{"compound": "Hf₂MoPd", "space_group": "#123", "system": "(110)-oriented surface, 7.0-Å-thick slab", "method": "HISS", "density of states within about 0.2 eV of the Fermi energy [states/eV per atom]": 0.544}
{"compound": "AlOs", "system": "(110)-oriented slab, ~11 Å thick, outermost Os replaced by Ru", "method": "LDA", "density of states within about 0.2 eV of the Fermi energy [states/eV per atom]": 0.890}
{"compound": "IrRh2CoO8", "space_group": "Cmmm", "system": "neutral Rh vacancy, 24-atom cell", "method": "HSEsol", "remark": "doubtful", "net spin magnetization integrated over the cell [μ_B]": 5}
{"compound": "Cd₆S₅Te", "space_group": "#8", "system": "neutral S vacancy (VS) (site 3 of 5), supercell of 36 atoms", "method": "HSE06", "theoretical largest gap near EF [eV]": 1.726, "theoretical occupied-unoccupied gap [eV]": 1.726}
{"compound": "I₅In₄Tl", "space_group": "#71", "system": "neutral In vacancy (VIn) (site 1 of 2), vs. pure elements, 30 atoms/cell", "method": "r2SCAN", "E_form [eV]": 0.69}
{"compound": "sodium lutetium sulfide", "space_group": "#166", "method": "N12", "theoretical band-gap energy [eV]": 2.50}
{"compound": "Ni₄Pt₃", "space_group": "#160", "method": "MEAM (force field)", "VRH shear modulus G [GPa]": 75.85, "Young's modulus (Voigt–Reuss–Hill average) [GPa]": 204.8, "C11 [GPa]": 365.6, "C12 [GPa]": 184.0, "C13 [GPa]": 164.8, "C33 [GPa]": 300.4}
{"compound": "AgZnGa", "space_group": "P3m1", "method": "r2SCAN", "average volume per atom [Å3/atom]": 16.3}
{"compound": "VW₂", "space_group": "#139", "method": "vdW-DF-cx", "remark": "doubtful: it includes the strain energy of another functional's geometry", "heat of formation [eV/atom]": -0.09}
{"compound": "AgNiPt₄", "space_group": "#123", "system": "(110)-oriented surface, 7.8-Å-thick slab", "method": "BEEF-vdW", "remark": "doubtful: it includes the strain energy of another functional's geometry", "surface formation energy [J/m2]": 1.68}
{"compound": "Au₃C₆CsK₂", "space_group": "#12", "method": "PBEsol", "remark": "doubtful: it relaxed to a cell whose proportions differ from the given one's by over 8%", "heat of formation [eV/atom]": 0.26}
{"compound": "CaGaSiZn₂", "system": "(100)-oriented slab, around 8 Å in thickness, indices relative to the ordered structure's axes, outermost Ca exchanged for Sr", "method": "HSE06", "remark": "doubtful", "density of states within about 0.2 eV of the Fermi energy [states/eV per atom]": 0.233}